First-principles data

With r2SCAN+rVV10, we obtain for amorphous Si65N35 (at.%, mass density 2.270 g cm⁻³) (remark: a learned potential made the glass) an amorphous limit of thermal conductivity (Cahill–Pohl) at 300 K of 1.2 W/m-K, a Cahill minimum lattice thermal conductivity κ_min at high temperature of 1.5 W/m-K, a longitudinal sound speed cL of 7.94 km/s and a transverse speed of sound of 4.93 km/s.
With r2SCAN+rVV10, we obtain for amorphous (ZrO2)0.7(SiO2)0.3 (remark: a learned potential made the glass) an amorphous limit of thermal conductivity (Cahill–Pohl) at 300 K of 1.0 W/m-K, a Cahill minimum lattice thermal conductivity κ_min at high temperature of 1.2 W/m-K, a longitudinal sound speed cL of 5.65 km/s and a transverse speed of sound of 3.03 km/s.
With r2SCAN+rVV10, we obtain for amorphous Si0.65La0.35O0.856N0.646 (remark: a learned potential made the glass) an amorphous limit of thermal conductivity (Cahill–Pohl) at 300 K of 1.0 W/m-K, a Cahill minimum lattice thermal conductivity κ_min at high temperature of 1.1 W/m-K, a longitudinal sound speed cL of 5.71 km/s and a transverse speed of sound of 3.04 km/s.
With r2SCAN+rVV10, we obtain for amorphous Si0.64Zr0.17Ca0.1Al0.09O1.172N0.456 (remark: a learned potential made the glass) an amorphous limit of thermal conductivity (Cahill–Pohl) at 300 K of 1.1 W/m-K, a Cahill minimum lattice thermal conductivity κ_min at high temperature of 1.4 W/m-K, a longitudinal sound speed cL of 6.50 km/s and a transverse speed of sound of 3.62 km/s.
With r2SCAN+rVV10, we obtain for amorphous Al0.79Hf0.21O0.705N0.6 (remark: a learned potential made the glass) an amorphous limit of thermal conductivity (Cahill–Pohl) at 300 K of 1.3 W/m-K, a Cahill minimum lattice thermal conductivity κ_min at high temperature of 1.6 W/m-K, a longitudinal sound speed cL of 6.87 km/s and a transverse speed of sound of 3.82 km/s.
Calculations on amorphous (Y2O3)0.613(ZrO2)0.274(SiO2)0.113 with r2SCAN+rVV10 (remark: a learned potential made the glass) yield an amorphous limit of thermal conductivity (Cahill–Pohl) at 300 K of 1.0 W/m-K, a Cahill minimum lattice thermal conductivity κ_min at high temperature of 1.2 W/m-K, a longitudinal sound speed cL of 5.83 km/s and a transverse speed of sound of 3.06 km/s.
With r2SCAN+rVV10, we obtain for amorphous Si72H22N6 at 1.981 g/cm³ (remark: a learned potential made the glass) an amorphous limit of thermal conductivity (Cahill–Pohl) at 300 K of 0.99 W/m-K, a Cahill minimum lattice thermal conductivity κ_min at high temperature of 1.2 W/m-K, a longitudinal sound speed cL of 6.53 km/s and a transverse speed of sound of 3.82 km/s.
With r2SCAN+rVV10, we obtain for amorphous 75.8SiO2·18.6K2O·5.6Na2O (remark: a learned potential made the glass) an amorphous limit of thermal conductivity (Cahill–Pohl) at 300 K of 0.78 W/m-K, a Cahill minimum lattice thermal conductivity κ_min at high temperature of 0.85 W/m-K, a longitudinal sound speed cL of 4.46 km/s and a transverse speed of sound of 2.62 km/s.
With r2SCAN+rVV10, we obtain for amorphous B37N31H32 (at.%, mass density 2.618 g cm⁻³) (remark: a learned potential made the glass; the glass is under strong stress) an amorphous limit of thermal conductivity (Cahill–Pohl) at 300 K of 2.0 W/m-K, a Cahill minimum lattice thermal conductivity κ_min at high temperature of 5.0 W/m-K, a longitudinal sound speed cL of 13.0 km/s and a transverse speed of sound of 7.56 km/s.
Calculations on amorphous Si18Sb21S61 with r2SCAN+rVV10 (remark: a learned potential made the glass; its conductivities tend to be high) yield an amorphous limit of thermal conductivity (Cahill–Pohl) at 300 K of 0.31 W/m-K, a Cahill minimum lattice thermal conductivity κ_min at high temperature of 0.32 W/m-K, a longitudinal sound speed cL of 2.59 km/s and a transverse speed of sound of 1.37 km/s.
With r2SCAN+rVV10, we obtain for amorphous As12Se88 (remark: a learned potential made the glass; its conductivities tend to be high) an amorphous limit of thermal conductivity (Cahill–Pohl) at 300 K of 0.23 W/m-K, a Cahill minimum lattice thermal conductivity κ_min at high temperature of 0.23 W/m-K, a longitudinal sound speed cL of 2.01 km/s and a transverse speed of sound of 1.04 km/s.
Calculations on amorphous 54.8Al2O3·41.3SiO2·4B2O3 with r2SCAN+rVV10 (remark: a learned potential made the glass) yield an amorphous limit of thermal conductivity (Cahill–Pohl) at 300 K of 1.3 W/m-K, a Cahill minimum lattice thermal conductivity κ_min at high temperature of 1.7 W/m-K, a longitudinal sound speed cL of 7.27 km/s and a transverse speed of sound of 4.11 km/s.